DFT results

Calculations on a ScNb2O6(001) slab (space group P2_1/c, #14) (11.3 Å thick film) with MS-B86bl (remark: doubtful: it includes the strain energy of another functional's geometry) yield a surface energy of 0.58 J/m2. With r2SCAN, we obtain for a La2Sc2Bi2P(100) slab (space group I4/mmm, #139) (7.3 Å thick film) a surface energy of 0.83 J/m2. With HSE06, we obtain for a Ca5ZnIn4(110) slab (space group P4/mmm, #123) (10.7 Å thick film) (remark: doubtful: it includes the strain energy of another functional's geometry) a surface energy of 0.65 J/m2. With r²SCAN+rVV10, we obtain for the (100) surface of HfNb3CN2 (space group Imm2) (11.0 Å film) a surface energy of 2.16 J/m2. With AM05, we obtain for an Y2PdCuAl4(010) slab (space group Amm2, #38) (4.2 Å thick film) (remark: doubtful: it includes the strain energy of another functional's geometry) a surface energy of 1.65 J/m2. Calculations on a MoCr3Rh4(100) slab (space group I4/mmm, #139) (9.3 Å thick film) with SevenNet-l3i5 (machine-learned potential) (remark: not the ground state) yield a surface energy of 2.01 J/m2. Calculations on the (100) surface of Ir8Rh (space group I4/mmm) (8.1 Å film) with SevenNet-0 (machine-learned potential) yield a surface energy of 2.92 J/m2. Calculations on a LuTlPo2(11-20) slab (space group R-3m, #166) (8.8 Å thick film) with PBEsol yield a surface energy of 0.43 J/m2. With SOGGA, we obtain for a Zr2Pd3NiAl2(11-20) slab (space group P3m1, #156) (8.4 Å thick film) (remark: doubtful: it includes the strain energy of another functional's geometry) a surface energy of 2.04 J/m2. With BEEF-vdW, we obtain for a LaPd4Sn6(001) slab (space group I-42m, #121) (15.0 Å thick film) (remark: doubtful: it includes the strain energy of another functional's geometry) a surface energy of 0.53 J/m2. With r²SCAN+rVV10, we obtain for an Y2RhNiAl(100) slab (space group Imm2, #44) (8.2 Å thick film) a surface energy of 1.67 J/m2. With r²SCAN+SOC, we obtain for the (110) surface of MgAgSn (space group I4/mmm) (6.8 Å film) (remark: doubtful: it includes the strain energy of another functional's geometry) a surface energy of 0.72 J/m2. Calculations on the (001) surface of IrAsTe (space group P213) (6.2 Å film) with PBEsol yield a surface energy of 1.15 J/m2. With HSE06, we obtain for the (100) surface of Co7Ga3 (space group C2/m) (11.3 Å film) (remark: doubtful: it includes the strain energy of another functional's geometry) a surface energy of 2.11 J/m2. Calculations on a Ti6In2N(111) slab (space group Fm-3m, #225) (19.1 Å thick film) with r²SCAN+SOC (remark: doubtful: it includes the strain energy of another functional's geometry) yield a surface energy of 1.79 J/m2. With r2SCAN, we obtain for the (101) surface of Sc3Pt2In (space group P4/mmm) (9.4 Å film) a surface energy of 1.56 J/m2. With r2SCAN, we obtain for a MgPb2Sn2S5(11-20) slab (space group R3m, #160) (8.0 Å thick film) a surface energy of 0.16 J/m2. With vdW-DF-C09, we obtain for the (110) surface of TaRu5Si4 (space group P4/mmm) (6.2 Å film) (remark: doubtful: it includes the strain energy of another functional's geometry) a surface energy of 2.52 J/m2. Calculations on the (100) surface of BaNiSi (space group P4/nmm) (10.0 Å film) with PBEsol yield a surface energy of 0.84 J/m2. With BLYP, we obtain for the (110) surface of Y2IrNi (space group Fm-3m) (7.1 Å film) (remark: doubtful: it includes the strain energy of another functional's geometry) a surface energy of 1.09 J/m2. With HSEsol, we obtain for a CuIn3(010) slab (space group P2_1/m, #11) (15.8 Å thick film) (remark: doubtful: it includes the strain energy of another functional's geometry) a surface energy of 0.79 J/m2. Calculations on a Cu2SnSSe2(110) slab (space group Cmc2_1, #36) (17.6 Å thick film) with optPBE-vdW (remark: doubtful: it includes the strain energy of another functional's geometry) yield a surface energy of 0.45 J/m2. Calculations on an Al(10-11) slab (space group R-3m, #166) (12.2 Å thick film) with SCAN+rVV10 (remark: doubtful: it includes the strain energy of another functional's geometry) yield a surface energy of 1.05 J/m2. In experiments on Al (fcc, Fm-3m), the mean surface energy is 1.169 J/m² (polycrystal, ultrasonic measurement). With WC, we obtain for a Ti2TaSn(110) slab (space group P4/mmm, #123) (7.2 Å thick film) (remark: doubtful: it includes the strain energy of another functional's geometry) a surface energy of 1.82 J/m2. With HISS, we obtain for a famatinite-type In0.25Ga0.75N(100) slab (9.3 Å thick film) (remark: doubtful: it includes the strain energy of another functional's geometry) a surface energy of 2.54 J/m2. Calculations on the (110) surface of Ta3Nb4 (space group I4/mmm) (9.3 Å film) with HSE06 (remark: doubtful: it includes the strain energy of another functional's geometry) yield a surface energy of 2.38 J/m2. Calculations on a Cs3K2AuAs2(11-20) slab (space group R-3m, #166) (11.9 Å thick film) with r2SCAN yield a surface energy of 0.32 J/m2. With optB88-vdW, we obtain for a WRu2Zn(110) slab (space group P4/mmm, #123) (6.5 Å thick film) (remark: doubtful: it includes the strain energy of another functional's geometry) a surface energy of 2.45 J/m2. With r2SCAN, we obtain for an Au8CuIn2(001) slab (space group Immm, #71) (11.8 Å thick film) a surface energy of 0.85 J/m2. With PBEsol, we obtain for a SnGe4Se4Te(11-20) slab (space group R3m, #160) (4.0 Å thick film) a surface energy of 0.27 J/m2. Calculations on the (010) surface of cotunnite HfO2 (space group Pnma) (9.9 Å film) with r2SCAN yield a surface energy of 1.47 J/m2. Calculations on an Y4Ag2ZnAl(10-10) slab (space group R-3m, #166) (7.3 Å thick film) with rev-vdW-DF2 (remark: doubtful: it includes the strain energy of another functional's geometry) yield a surface energy of 1.33 J/m2.